Computed values

r2SCAN+D3(BJ)-ATM gives In₂SnTeO₈ in Cmmm a theoretical VBM–CBM gap of 1.41 eV. HSE gives Ga₆P₅As in C2 a theoretical VBM–CBM gap of 2.16 eV. HISS gives the (010) surface plane of Cd₃ZnS₃Te in Cm (4.1 Å film) a theoretical VBM–CBM gap of 3.73 eV. HSE predicts that the (110) surface plane of PdSeI₂ in P1̄ (10.7 Å film) has a theoretical VBM–CBM gap of 1.35 eV.